Calculated properties

## Si2N2O/Si(001), added F atom (bonded to 1 Si at 1.61 Å; 0.5 Å into the amorphous Si2N2O from the interface) at a Si dangling bond (backed by three Si) with added F (charge 0; 0.3 Å into the Si from the interface) in a stack
HSE06 ΔSCF results
remark: atoms' shifts narrowly missed their lab check; one small model of the interface
Si-VBM-referenced F 1s binding energy E_b with single-line calibration to experiment: 685.06 eV

## Cu substituting for Co at the coincidence interface of B20 CoSi(001) with Ta-terminated WC-type TaN(0001), substituting on the most compressed Co site, one solute atom per 1.54 nm², matched at 8:21 surface cells, rotated by 0°, TaN strained by -0.5% and -1.5%
DFT-r2SCAN results
remark: not checked against measurements; an idealized interface, with no sites tried inside the TaN; r2SCAN probably overstates its magnetism; the host has moments that may be an artifact; the interface was relaxed in a higher electronic state
energy change on moving the solute from a substitutional site in bulk CoSi to the segregation site: 0.08 eV

## zinc-blende GaP (space group F-43m), Ir on Ga's site, net spin 1 μB at charge +1 and 0 μB at charge 0
HISS results
remark: the spin is unsure; a lower electronic state was found; such values missed their lab check
luminescence band width at 0 K for capture of an electron by the defect with charge +1: 0.11 eV
emission FWHM at 0 K for hole capture in charge state 0: 0.16 eV

## monoclinic Ga2O3, iron substituting for gallium complexed with lithium substituting for gallium, charge 0, spin 5/2, on the Ga site with 4 O at a mean 1.84 Å and the Ga site with 6 O at a mean 2.00 Å, about C1 symmetry, nucleus: O with 1 Fe at 1.73 Å, 1 Ga at 1.87 Å and 1 Li at 1.96 Å, 1.73 Å from the atom with the most spin
r2SCAN on HSE06 geometries results
quadrupolar coupling constant χ of oxygen-17: -5.95 MHz
Voronoi spin population of the atom: 0.186 electrons